## alpha-Al2O3, Al-site C complexed with Al-site Ga, global-minimum configuration found for each charge state
DFT-HSE06 results
remark: the supercell may bias an open shell's anisotropy; not checked against measurements
dΔE_f/dε for (001) in-plane biaxial strain (positive in tension), q = +2, ε_F = 0 at the VBM: 101 meV/%
strain derivative of the defect formation energy for uniaxial stress along [100] (tensile strain positive), charge state +2, E_F at the VBM, minimum over defect orientations: 22 meV/%
max ∂E_form/∂ε for [100] uniaxial stress, tension positive, maximum taken over orientations, charge state q = +2, ε_F = VBM: 46 meV/%